Calculated properties

ordered fcc (L1_2) Al3Sc at a degree of Sc richness of 0.3 was studied in VASP (PBEsol), where its share of {100} facets equals 30.0 %, its share of the leading facets equals 38.6 %, its mean work function equals 4.24 eV and its mean surface stress equals 1.66 N/m.

crystalline NiAl (B2) at Al-richness level 1 was studied in Quantum ESPRESSO (PBE, unrelaxed), where its share of {100} facets equals 15.7 % and its mean work function equals 4.73 eV.

Within PBE surface energies in the Wulff construction, ordered fcc (L1_2) Ir3V at a degree of V richness of 0.7 is found to have a share of {100} facets of 16.8 % and a share of the leading facets of 57.3 %.